First-principles data

With rev-vdW-DF2, we obtain for Ir(211) with adsorbed C$_2$H$_6$ (remark: this method missed its lab check on binding energies) a free energy of adsorption with harmonic vibrational contributions at 200 °C and 10 Pa of 0.61 eV, a free energy of adsorption with harmonic vibrational contributions at 300 °C and 10 Pa of 0.81 eV and a free energy of adsorption with harmonic vibrational contributions at 400 °C and 10 Pa of 1.02 eV.
With transition-state theory on r2SCAN+rVV10, we obtain for the reaction [C4H9S]* + Ru(PhEt)(Et-chd) → [C4H9S]Ru(PhEt)* + Et-chd (Ru(PhEt)(Et-chd) = (1-ethyl-1,4-cyclohexadiene)(ethylbenzene)ruthenium) at a full inhibitor layer of butanethiol (bound by BuSH → C4H9S* + ½ H2; 5.6 per nm²) on bare TiN(100) (1.78 nm² cell, gas at 10 Pa) (remark: not checked against measurements; from a constrained structure, not a true saddle; its electronic state is in doubt; the reference layer relaxed to a lower form; with estimated vibrations) an Arrhenius activation energy at 250 °C, relative to the adsorbed state of 6.41 eV, a log10 of the prefactor of the reaction from the adsorbed state in s⁻¹ at 250 °C of 13.9, a log10 of the rate constant from the adsorbed state in s⁻¹ at 250 °C of -47.9 and a log10 γ (γ = reaction probability per collision) at 250 °C of -63.1.
Calculations on a ruthenium interstitial in wurtzite GaN (M$_{tot}$ = 0 μ_B at q = +2, M$_{tot}$ = 1 μ_B at q = +1) with r2SCAN (remark: one charge is never the lowest (negative U); such values missed their lab check) yield a Franck–Condon relaxation energy in charge state +2 after a vertical transition from charge state +1 of 0.89 eV, a dimensionless Huang–Rhys coupling constant S for the defect relaxing in charge state +2 from its charge +1 geometry of 26, a 1D effective phonon energy ħΩ, charge +2, +2/+1 CCD of 31 meV, a 1D effective phonon energy ħΩ, charge +1, +2/+1 CCD of 28 meV and a FWHM at 0 K of the luminescence from hole capture by a centre of charge +1 of 0.44 eV.
Calculations on an O atom (neighbours Ga at 1.84 Å (which has 3 O), Ga at 1.88 Å (4 O), In at 2.10 Å (5 O); 3.09 Å from the defect) at an O vacancy (charge +1; the missing O was bonded to 3 Ga; nearest metals Ga at 1.8 Å, Ga at 2.5 Å, Ga at 2.7 Å, In at 3.0 Å and Ga at 3.3 Å) in amorphous In-Ga oxide (In:Ga = 1:1) with HSE06 on r2SCAN geometries (remark: a learned potential made the glass; it may ionize in a larger cell; this form is never the stable one in HSE06) yield a spin-up minus spin-down s-electron count in the atomic PAW sphere of 0.010 electrons and a p contribution to the atom's net spin in its projector augmented-wave (PAW) sphere of 0.032 electrons.
Calculations on the gas-phase dissociative ionization e⁻ + SiBr2I → SiBrI⁺ + Br + 2 e⁻ with r2SCAN-D4//ωB97X-D3(BJ) (remark: not checked against measurements) yield a reaction threshold energy from thermochemistry at 0 K of 11.23 eV.
With G0W0@r2SCAN + r2SCAN relaxation energies, we obtain for a boron dopant on a fluorine site in trigonal FOY (remark: the host's gap may be too narrow; not converged with the cell's size; not checked against measurements) a charge-state transition level (1+/2+) referenced to the VBM of 4.93 eV.
With HSE06//r2SCAN+rVV10, we obtain for the removal of one surface atom as AlCl3(g) on clean (10$\bar{1}$0) surface of AlN following HCl adsorption to a coverage of 6.5 molecules/nm² (lateral cell area of 0.93 nm²) (remark: not checked against measurements; an upper bound) an E$_{rem}$, lowest value among the sites found, any ligands sourced from the surface of 5.60 eV.
With CCSD(T)-corrected RPA+rSE//r2SCAN+rVV10, we obtain for SiCl4 adsorbed on β-Si3N4(10-10) with 4.5 NH2 and 4.5 NH per nm² (coverage 0.76 per nm², intact) (remark: not checked against measurements; the cluster correction is less sure than usual) an E$_{slab}$+ads − E$_{slab}$ − E$_{ads}$,free of -0.73 eV.
With DLPNO-CCSD(T)/CBS//B3LYP-D4 plus ωB97M-V/SMD solvation, we obtain for the aqueous cleavage of the Al-O bond of Al(OH)2(H2O)-OSi(OH)3 (a cluster model of a silicate of Al) by acid hydrolysis with H3O⁺ (extra explicit H2O: 3, etchant: 1 mol/L, reaction type: hydrolysis) (remark: this method missed its lab check; the metal has fewer neighbors than in many solids, so may react far more easily than its film; the metal may hold too few waters; ωB97M-V's barriers on metals are below measured ones; forms with a further bridge, which can be much lower, were left out) a ΔG‡ at 25 °C (maximum rise in G from the reactants or any prior minimum) of 41.5 kJ/mol and a log10 of the Eyring rate constant per bond (s⁻¹) at 25 °C and 1 M etchant of 5.5.
With RPBE//rev-vdW-DF2, we obtain for adsorbed COOH on Al-terminated RuAl(100) (remark: the same calculation in rev-vdW-DF2 missed its lab check) a formation energy w.r.t. H$_2$O(g) + CH$_4$(g) + H$_2$(g) of 1.43 eV.
With r2SCAN-D4//ωB97X-D3(BJ), we obtain for cleavage of the NBr–Br bond in gas-phase NBr$_2$ (remark: not checked against measurements) a bond dissociation energy at 0 K of 1.64 eV.
Calculations on Sc-substituted wurtzite GaN (33.3% cation-site substitution) ((0001) growth plane, +1% biaxial strain, one quasi-random Ga$_{32}$Sc$_{16}$N$_{48}$ simulation cell, free of domain walls) with PBEsol (remark: the same calculation in r2SCAN+rVV10 missed its lab check) yield a d$_{33}$,eff of a clamped film along the film normal of 10.45 pm/V.